DFT results

## monoclinic tantalum nickel sulfide (TaNi2S3) (space group No. 11)
HSE06 results
computed electronic band gap: 0.0 eV

## RuPdPt6 (space group P4/mmm)
HSE06 results
computed electronic band gap: 0.0 eV

## monoclinic lithium chromium plutonium sulfide (Li3Cr2PuS6) (space group No. 12)
HSE06 results
computed electronic band gap: 1.6 eV

## hexagonal lanthanum gold germanide (LaAuGe) (space group No. 187)
HSE06 results
computed electronic band gap: 0.0 eV

## monoclinic Nd2Fe2Si2C (space group No. 12)
r²SCAN results
remark: 4f levels left out
computed electronic band gap: 0.0 eV

## C10H20O6 (space group P21)
HSE06 results
computed electronic band gap: 7.2 eV

## orthorhombic barium gallium aluminum telluride (Ba2GaAlTe5) (space group No. 36)
HSE06 results
computed electronic band gap: 1.2 eV

## triclinic calcium manganese nitride (Ca3Mn3N5) (space group No. 2)
HSE06 results
computed electronic band gap: 1.3 eV

## RbZnScCl6 (space group P-31c)
HSE06 results
computed electronic band gap: 5.3 eV

## monoclinic thallium silver palladium oxide (Tl2Ag2PdO6) (space group No. 12)
HSE06 results
computed electronic band gap: 1.4 eV

## orthorhombic Rb4ClF3 (space group No. 65)
HSE06 results
computed electronic band gap: 6.7 eV

## rhombohedral potassium sodium indium fluoride (KNa2InF6) (space group No. 146)
HSE06 results
computed electronic band gap: 7.5 eV

## trigonal magnesium cadmium phosphide (Mg2CdP2) (space group No. 156)
r²SCAN results
computed electronic band gap: 1.2 eV

## Ruddlesden–Popper SrDy2Al2O7
HSE06 results
remark: 4f levels left out
computed electronic band gap: 5.5 eV

## orthorhombic Sr-Ir-In compound SrIrIn3 (space group No. 62)
r²SCAN results
computed electronic band gap: 0.0 eV

## tetragonal strontium platinum arsenide (SrPt2As2) (space group No. 129)
HSE06 results
computed electronic band gap: 0.0 eV
expt.: band gap = 0 eV (CaBe2Ge2 type, a metal, no gap)

## orthorhombic francium zinc americium telluride (FrZnAmTe3) (space group No. 63)
HSE06 results
computed electronic band gap: 0.4 eV

## monoclinic sodium plutonium oxide (Na2PuO3) (space group No. 15)
HSE06 results
computed electronic band gap: 2.8 eV

## monoclinic cesium rubidium osmium oxide (Cs2Rb3OsO6) (space group No. 12)
HSE06 results
computed electronic band gap: 1.3 eV

## tetragonal ordered BeGe0.5Si0.5P2 (space group No. 82)
GW (G₀W₀@r2SCAN) results
computed electronic band gap: 1.8 eV

## hexagonal SmHS (space group No. 187)
HSE06 results
remark: 4f levels left out
computed electronic band gap: 2.5 eV

## tetragonal zinc gold tin telluride (ZnAu2SnTe4) (space group No. 121)
HSE06 results
computed electronic band gap: 0.0 eV

## monoclinic cesium lanthanum yttrium sulfide (Cs3LaY2S6) (space group No. 12)
HSE06 results
computed electronic band gap: 3.2 eV

## monoclinic C16H14Br2N2 (space group No. 14)
r2SCAN+rVV10 results
computed electronic band gap: 3.2 eV